DFT results

Within HSE06 on r2SCAN+rVV10 geometries, wurtzite GaN alloyed with Zn and Ti at 8.33% and 8.33% of the cation sites, respectively (film orientation (0001), 0% biaxial strain, single quasi-random Ga₄₀Zn₄Ti₄N₄₈ supercell, lowest unconstrained path located for switching 48 formula units) is found to have a calculated band gap (at the transition state) of 2.9 eV. polar orthorhombic (Pca21) ZrO2 with N on 1.56% of the anion sites and Cl on 1.56% of the anion sites (stress-free, Zr32O62NCl cell, uniform polarization reversal with the polar and spacer layers swapping roles) was studied in HSE06 on r2SCAN+rVV10 geometries (remark: the band's highest image may be no saddle; another path to the same state is lower), where its calculated band gap (at the transition state) equals 5.3 eV. Within r2SCAN+rVV10, monolayer TaOBrI in the NbOI₂ structure, Br on the upper side and I on the lower side (initialized with a polar distortion and relaxed) (remark: not checked against measurements; it has no polar well) is found to have a calculated band gap of 1.2 eV. Ba-alloyed rock-salt CaO containing 4 Ba in place of Ca per 16 formula units (single SQS, zero stress, space group P1) was studied in HSE06 on r2SCAN+rVV10 geometries (remark: not checked against measurements), where its calculated band gap equals 4.3 eV. Within HSE06 on r2SCAN+rVV10 geometries, wurtzite ZnO with Cd on 8.33% of the cation sites ((0001) film at 0% biaxial strain, one quasi-random Zn44Cd4O48 cell, uniform polarization reversal through the layered hexagonal structure) is found to have a calculated band gap (at the transition state) of 2.6 eV. Within HSE06 on r2SCAN+rVV10 geometries, wurtzite AlN alloyed with Li and Ti at 8.33% and 16.7% of the cation sites, respectively (no applied stress, one SQS realization with cell contents Al₃₆Ti₈Li₄N₄₈) (remark: this method missed its lab check) is found to have a calculated band gap (counting any defect levels) of 2.1 eV. wurtzite AlN alloyed with In and Lu at 4.17% and 4.17% of the cation sites, respectively (cell relaxed to zero stress, single Al₄₄In₂Lu₂N₄₈ SQS, lowest-energy polarization inversion path found with no imposed uniformity, 48 f.u.) was studied in HSE06 on r2SCAN+rVV10 geometries, where its calculated band gap (at the transition state) equals 4.5 eV. polar orthorhombic (Pca21) Hf₀.₂₅Zr₀.₇₅O₂ with Sr on 6.25% of the cation sites and compensating vacancies on 3.12% of the O sites (no applied stress, one SQS realization with cell contents Zr₂₃Hf₇Sr₂O₆₂) was studied in PBEsol (remark: not checked against measurements), where its calculated band gap (counting any defect levels) equals 3.5 eV. wurtzite AlN alloyed with Ca and Hf at 8.33% and 8.33% of the cation sites, respectively (-1% biaxially strained (0001) film, disorder represented by a single Al₄₀Ca₄Hf₄N₄₈ SQS, concerted polarization flip through the flat-layered hexagonal structure) was studied in HSE06 on r2SCAN+rVV10 geometries, where its calculated band gap (at the transition state) equals 3.0 eV. Within HSE06 on r2SCAN+rVV10 geometries, antipolar orthorhombic (Pbca) HfO2 with Sn on 6.25% of the cation sites (clamped to the polar phase's (111) plane at 0% biaxial strain, in its own lowest orientation, one quasi-random Hf30Sn2O64 cell) (remark: not checked against measurements) is found to have a calculated band gap (counting any defect levels) of 5.6 eV. antipolar orthorhombic (Pbca) Hf0.5Zr0.5O2 with Ce on 6.25% of the cation sites (clamped to the polar phase's (001) plane at +3% biaxial strain, in its own lowest orientation, one quasi-random Hf15Zr15Ce2O64 cell) was studied in HSE06 on r2SCAN+rVV10 geometries (remark: not checked against measurements), where its calculated band gap (counting any defect levels) equals 4.0 eV. wurtzite-structure AlN with 6.25% anion-site occupancy by oxygen and 2.08% charge-compensating metal-site vacancies ((0001) film at +2% biaxial strain, Al47N45O3 cell, uniform polarization reversal through the layered hexagonal structure) was studied in HSE06 on r2SCAN+rVV10 geometries, where its calculated band gap (at the transition state) equals 4.9 eV.